Calculated properties

formula	symmetry	theory	result
NaCuP₂O₆	C2/c	r2SCAN	mean atomic volume 12 Å³ per atom
Hf₄MnOs₂Ir	P4/mmm	r2SCAN	mean atomic volume 17 Å³ per atom
WMoS4	Pnma	r²SCAN+rVV10	enthalpy of formation -1.0 eV per atom
B2 RhGa	Pm-3m	r2SCAN	modulus of elasticity in shear 77 GPa; E-modulus 206 GPa